Computed values

Within r2SCAN+rVV10, a 6-atom Ni cluster on TiN(111), with a full layer of F in the places of the next N (lowest flat-lying form) (remark: an idealized termination; the flat form isn't level) is found to have a closest Ni···Ni contact within the cluster of 2.23 Å, a d_min to surface F of 2.06 Å, a cluster net charge from Bader analysis of 0.69 e, a net spin magnetisation of the cluster by Hirshfeld partitioning of 6.6 μB and a cluster/support interaction energy with the isolated cluster kept at its adsorbed geometry (positive for attraction) of 1.47 eV.
Within PBEsol, a 4-atom Ni cluster on θ-TaN(0001), with a full layer of NH in the places of the next N (lowest flat-lying form) (remark: the flat form may be barely stable, or a saddle; an idealized termination) is found to have a closest Ni···Ni contact within the cluster of 2.41 Å, a d_min to surface N of 1.80 Å, a cluster net charge from Bader analysis of 1.39 e, a net spin magnetisation of the cluster by Hirshfeld partitioning of 0.3 μB and a cluster/support interaction energy with the isolated cluster kept at its adsorbed geometry (positive for attraction) of 7.34 eV.
a cluster of 6 nickel atoms on the tungsten (110) surface with half a monolayer of oxygen ordered (2×1) in threefold hollow sites (lowest-energy 3D or upright configuration) was studied in r2SCAN+rVV10, where its closest Ni···Ni contact within the cluster equals 2.26 Å, its d_min to surface O equals 1.92 Å, its cluster net charge from Bader analysis equals 0.07 e, its net spin magnetisation of the cluster by Hirshfeld partitioning equals 3.1 μB and its cluster/support interaction energy with the isolated cluster kept at its adsorbed geometry (positive for attraction) equals 10.78 eV.
a 2-atom Ni cluster on the β-Si₃N₄(10-10) surface terminated by 4.5 NH₂ and 4.5 NH per nm² (lowest in energy among the flat-lying isomers) was studied in r2SCAN+rVV10 (remark: a lower flat form between the capping groups may have been missed), where its closest Ni···Ni contact within the cluster equals 2.19 Å, its d_min to surface N equals 2.01 Å, its cluster net charge from Bader analysis equals -0.07 e, its net spin magnetisation of the cluster by Hirshfeld partitioning equals 1.9 μB and its cluster/support interaction energy with the isolated cluster kept at its adsorbed geometry (positive for attraction) equals 2.47 eV.